| Compound | Symmetry | Case | Theory | Atomic volume [Å³/atom] |
|---|---|---|---|---|
| Ga4Se7S | P1 | - | DFT-r2SCAN | 25.9 |
| Zn6S5Se | P31m | - | PET-OMat-S (machine-learned potential) | 20.8 |
| VCoGe | P6_3/mmc | -1.6% biaxial strain in the (0001) plane | AM05 | 11.9 |
| GaB2N2P | P3m1 | - | vdW-DF3-opt2 | 10.6 |
| GaAlO3 | R3c | - | PET-OMAD-S (machine-learned potential) | 9.1 |
| Sr3TaVO8 | R3m | - | TM | 14.8 |
| Nb10GaGe | C2/m | - | vdW-DF2 | 18.7 |
| Sn2S3Te | P3m1 | - | r2SCAN+rVV10 | 25.3 |